DFT results

formula	case	method	remark	result
hydroxylated monoclinic HfO2(-111), with 2.3 terminal OH and 2.3 bridging OH per nm²	O atom (in C4FeO4; bonded to C, and to Hf of the surface; one of 2 alike) of the adsorbed product of the step Fe(CO)5 → Fe(CO)4* + CO, coverage 0.76 per nm²	r2SCAN+rVV10	the product may have lower forms	bond length d(O-C) 1.17 Å; d(O–Hf_surf) 2.44 Å; vertical distance above the highest heavy atom of the adsorbate-free surface 0.8 Å
Si(100)-(2×1), with one F on each dimer atom	O atom (in C2H5O; bonded to C, and to Si of the surface) of reacted Si(OEt)4 (split into C6H15FO3Si (with F from the slab, with no bond to the surface) and C2H5O (on Si)), coverage 0.85 per nm²	r2SCAN+rVV10	other products may be lower	bond length d(O-C) 1.44 Å; d(O–Si_surf) 1.62 Å; vertical distance above the highest heavy atom of the adsorbate-free surface 0.0 Å
clean Al(111)	O atom (in C5H7CuO2; bonded to C, and to Al of the surface) of the adsorbed product of the step Cu(acac)2 → Cu(acac)* + acac*, coverage 0.91 per nm²	r2SCAN+rVV10	the product may have lower forms	bond length d(O-C) 1.29 Å; d(O–Al_surf) 1.86 Å; vertical distance above the highest heavy atom of the adsorbate-free surface 2.2 Å
AlN(101̄0) (clean surface)	O atom (in C4H10AlO; bonded to C and Al, and to Al of the surface) of reacted AlMe2(OiPr) (split into C4H10AlO (on Al and N) and CH3 (on Al)), coverage 0.59 per nm²	r2SCAN+rVV10	other products may be lower	bond length d(O-C) 1.47 Å; bond length d(O-Al) 1.88 Å; d(O–Al_surf) 1.89 Å; vertical distance above the highest heavy atom of the adsorbate-free surface 1.6 Å
GaN(101̄0) (clean surface)	O atom (bonded to C) of intact adsorbed CoCp(CO)2, coverage 1.01 per nm²	r2SCAN+rVV10	-	bond length d(O-C) 1.17 Å; vertical distance above the highest heavy atom of the adsorbate-free surface 2.1 Å